Computed values

Nb3CrMn2Si3 (space group Amm2) / r2SCAN / shear modulus G 99 GPa / elastic modulus 246 GPa
CaBiO(PO4) (space group P-1) / r²SCAN+rVV10 / shear modulus G 31 GPa / elastic modulus 79 GPa
LiFe21O32 (space group C2) / r²SCAN+U / shear modulus G 69 GPa / elastic modulus 182 GPa
V4Fe8Ga3Si (space group Pm-3m) / r2SCAN / shear modulus G 103 GPa / elastic modulus 254 GPa
Mn2HTeBr (space group C2) / r²SCAN+rVV10 / shear modulus G 13 GPa / elastic modulus 36 GPa
WFe5P3 (space group Amm2) / r2SCAN / shear modulus G 83 GPa / elastic modulus 216 GPa
NiFe2SnO6 (space group Pnnm) / r²SCAN+U / shear modulus G 75 GPa / elastic modulus 199 GPa
CaBi(PO4)Cl2 (space group P-1) / r²SCAN+rVV10 / shear modulus G 21 GPa / elastic modulus 53 GPa
TeSe5 (space group C2) / r²SCAN+rVV10 / shear modulus G 12 GPa / elastic modulus 31 GPa
K3OsNb2O6(BO3)2 (space group Pmm2) / r2SCAN / shear modulus G 59 GPa / elastic modulus 157 GPa
Ba2La2Ti4H3O9 (space group P63/mmc) / r2SCAN / shear modulus G 72 GPa / elastic modulus 186 GPa
cuprous selenide (space group P43212) / r2SCAN / shear modulus G 30 GPa / elastic modulus 80 GPa
Cs2Se2O7 (space group P21) / r2SCAN / shear modulus G 7 GPa / elastic modulus 19 GPa
YMn2Cu2As2Te2 (space group P-3m1) / r2SCAN / shear modulus G 15 GPa / elastic modulus 39 GPa
SrIn2Ge2As2 (space group R-3m) / r²SCAN+rVV10 / shear modulus G 38 GPa / elastic modulus 93 GPa
V3CS2 (space group R-3m) / PBEsol / shear modulus G 133 GPa / elastic modulus 330 GPa
Ti4MoNi3 (space group Im-3m) / r2SCAN / shear modulus G 63.1 GPa / elastic modulus 169 GPa
BiCuSe2 (space group P3m1) / r²SCAN+rVV10 / shear modulus G 24 GPa / elastic modulus 64 GPa
Rb2GeF6 (space group P4/mmm) / r2SCAN / shear modulus G 17 GPa / elastic modulus 43 GPa
V2Mo5N8 (space group P31m) / r2SCAN / shear modulus G 233.1 GPa / elastic modulus 566 GPa
Ti5VCrBi (space group R3m) / r2SCAN / shear modulus G 51 GPa / elastic modulus 132 GPa
Al2ZrO5 (space group Cmcm) / r2SCAN / shear modulus G 78 GPa / elastic modulus 203 GPa
Cs4CuAu3Ge4S16 (space group Cmmm) / r2SCAN / shear modulus G 5 GPa / elastic modulus 13 GPa
Co3MnO4 (space group Pmn21) / r²SCAN+U / shear modulus G 32 GPa / elastic modulus 89 GPa